Calculated properties

Calculations on Ir migration by the vacancy mechanism in TaN [P-6m2] (on N's site, paired with a vacancy of N) with DFT (r2SCAN) (remark: this method missed its lab check) yield a diffusion activation energy at constant vacancy concentration of 2.71 eV.